Computed values

formula; symmetry; system; measured; functional; remark; surface energy γ [J m⁻²]
Sc₄RhIn₃(110); P4/mmm, No. 123; -; -; r2SCAN; -; 1.17
Sc₄AsSe₃(102); Pmmm, No. 47; -; -; r²SCAN+rVV10; -; 0.73
ZnTe(110); -; -; surface energy = 0.56 J/m² ((110) face, fracture energy, fracture experiments); r2SCAN; -; 0.32
Y₃BiS₆(201̄); P2₁/m, No. 11; -; -; r²SCAN+rVV10; -; 0.65
ordered ZnSnSb₀.₅As₁.₅(301̄); C2, No. 5; -; -; r²SCAN+rVV10; -; 0.77
Pd5PtSi; P4/mmm; (111) surface; -; r2SCAN; -; 1.66
olivine-type CaMgGeO₄(211); -; -; -; r2SCAN; -; 1.34
Lu3Ni2Ga4; P-6; (21-30) surface, no spin; -; r2SCAN; -; 1.58
rutile-type IrO₂(110); -; -; -; r2SCAN; -; 1.78
Mg₂GeSe₄(116); I4̄, No. 82; -; -; r²SCAN+rVV10; perhaps lowered by a distortion; 0.62
Nb₃Mo₃AlSn(101̄1); R3, No. 146; -; -; r2SCAN; -; 2.38
Gd₂Si₄CN₆(010); P2₁/c, No. 14; -; -; r2SCAN; -; 1.74
MgZr₂Be₂(210); P4/mbm, No. 127; -; -; r2SCAN; -; 1.92
ordered Ba₀.₁₂₅Sr₀.₈₇₅CrO₄(1̄11); P1, No. 1; spin-restricted; -; r2SCAN; -; 0.36
Ba₁₆Ag₈Sc₇AlO₃₂(001); I4/mmm, No. 139; -; -; r2SCAN; -; 2.74
Nb₃Mo(112); P4/mmm, No. 123; -; -; r2SCAN; -; 2.70
PrCuS₂(111̄); P2₁/c, No. 14; -; -; r2SCAN; -; 0.51
AgSn₂Sb₃(110); Cc, No. 9; -; -; r2SCAN; -; 0.45
Tm₂S₃(301̄); P2₁/m, No. 11; -; -; r2SCAN; -; 0.66
Pt₅CdAs(113); P4/mmm, No. 123; -; -; r2SCAN; -; 1.37
Li₃YPt₂(101̄); C2/m, No. 12; -; -; r2SCAN; -; 0.85
La₃Pd₄(112̄0); R3̄, No. 148; -; -; r²SCAN+rVV10; -; 1.19
ZnAl2Se4; I-4; (121) surface; -; r2SCAN; -; 0.61
Ca₂In₃Sn₃(112); Pmmm, No. 47; -; -; r2SCAN; -; 0.47
Ag₂CdSnSeS₃(010); Pc, No. 7; -; -; r2SCAN; -; 0.25
luzonite Ga₀.₇₅Al₀.₂₅As(110); -; -; -; r2SCAN; -; 0.75
BaEr₂Se₄(100); Pnma, No. 62; -; -; r²SCAN+rVV10; -; 0.71
NaAlTe₂(101); I4̄2d, No. 122; -; -; r2SCAN; -; 0.32
PbMgSnO₃(001); Pnma, No. 62; -; -; r2SCAN; -; 0.39
Ta₄NiB(111); P4/nbm, No. 125; spin-restricted; -; r2SCAN; -; 2.90
La2C2F; C2/m; (001) surface; -; r2SCAN; -; 0.48
AlSn₁₅O₃₂(010); Fmmm, No. 69; -; -; PBEsol; -; 1.17